| formula | space group | functional | V/N [A^3/atom] |
|---|---|---|---|
| monoclinic Ga$_{2}$Al$_{2}$GeO$_{8}$ | C2/m, No. 12 | DFT (PBEsol) | 10 |